First-principles data

At the DFT-PBEsol level, B2AsSb [R3m, rhombohedral] (-0.75% uniaxial strain along [0001]) shows a m_e* of 0.30 m_e. According to DFT-PBEsol, MgGeN2 [R3m] (remark: doubtful: the gap is so narrow that the bands may be inverted) has a m_e* of 0.11 m_e. According to DFT-PBEsol, La4O4SeS [C2/m, monoclinic] has a m_e* of 0.87 m_e. At the DFT-PBEsol level, zinc blende SiC (+1% uniaxial strain along [110]) shows a m_e* of 0.29 m_e. As measured, unstrained SiC (zincblende, F-43m) has an electron mass of 0.31 m_e.